Computed values

a free-standing (-111) slab of monoclinic (P21/c) HfO2 with 6 cation layers (clean film with 2 Dy on the Hf sublattice and 1 O vacancy per cell (A = 44 Å²), Dy in the cation layer nearest the vacuum) was studied in one-shot HSE06 on r²SCAN+rVV10 orbitals and geometries (remark: not checked against measurements), where its solution energy (taking up bixbyite Dy2O3 and giving off monoclinic HfO2) equals -0.367 eV per Dy.